Simulation summary

| Crystal | Space group | System | Functional | Remark | Result |
|---|---|---|---|---|---|
| triclinic Cd2Mn2SSe3 | P1 | - | r²SCAN | - | lattice parameter a 4.182 Å; cell parameter along the b axis 6.855 Å; lattice constant c 7.277 Å; mass density 4.805 g/cm³; average distance from each atom to its closest neighbor 2.524 Å; shortest S–X distance (X in the first shell) 2.454 Å |
| rhombohedral AmBi | R-3m | - | vdW-DF2 | - | formation energy from the elements -0.6 eV per atom |
| orthorhombic Mg3MoN4 | Pmn21 | +0.75% biaxial strain in the (010) plane | GGA-PBEsol | - | volume 13 Å³ per atom |
| rhombohedral Co6Nb4Ta3 | R-3m | -1.5% biaxial strain in the (0001) plane | r²SCAN | - | perpendicular strain ε⊥ along the (0001) normal 1.244 % |
| hexagonal AlFe4GaN2 | P-6m2 | - | LDA | - | mean density of states in a window of roughly ±0.2 eV centred on EF 0.908 states/eV per atom; spin polarization near the Fermi level -7.05 %; maximum local spin moment 0.043 μB |
| orthorhombic Ag2CaS4Si | Pmn21 | +3% biaxial strain in the (001) plane | TASK | - | median optical excitation energy 7.573 eV |
| tetragonal CuHf2Sb3 | P-4m2 | - | AM05 | doubtful: it includes the strain energy of another functional's geometry | formation energy from the elements -0.4 eV per atom |
| cubic AsCl6Cs | F-43m | on the lattice of CsVCl6 | RS-DDH | - | calculated minimum direct band gap 4.474 eV |